{"formula": "adsorbate-free buckled-dimer Si(100)-p(2×2) surface", "case": "one impact of a neutral 25 eV Xe atom, incident along the normal, aimed at a point 0.1 Å from the highest Si atom, on a line that passes 0.10 Å from Si at the top and 1.82 Å from Si 1.4 Å below the top, slab at 0 K", "xc": "r²SCAN molecular dynamics", "remark": "one trajectory, not a mean", "closest-approach distance r_min of the projectile to any silicon atom [Å]": 2.06, "highest recoil energy among the slab's silicon atoms [eV]": 9.44}